First-principles data

r2SCAN predicts that half-Heusler BiNiSc (F-43m, No. 216) has a net spin moment of 0.00 μB per atom.

r2SCAN predicts that Nb5Sn (P-3m1) has a net spin moment of 0.00 μB per atom.

r2SCAN predicts that RbNi2F6 (Fd-3m) has a net spin moment of 0.33 μB per atom.

r2SCAN gives Fe$_3$Se$_4$S$_2$ (Pm, No. 6) a net spin moment of 0.00 μB per atom.

r2SCAN+rVV10 predicts that Ba$_2$SnS$_4$ (barium tin sulfide) (P2$_1$/c, No. 14) has a net spin moment of 0.00 μB per atom.

r2SCAN predicts that Y$_5$Pd$_2$Te$_2$ (yttrium palladium telluride) (Cmcm, No. 63) (remark: the magnetic order is undecided) has a net spin moment of 0.11 μB per atom.

r2SCAN+rVV10 gives intermetallic Mg$_4$Rh$_3$Ag (R-3m, No. 166) a net spin moment of 0.00 μB per atom.

r2SCAN+rVV10 gives RhAsTe (P2$_1$3, No. 198) a net spin moment of 0.00 μB per atom.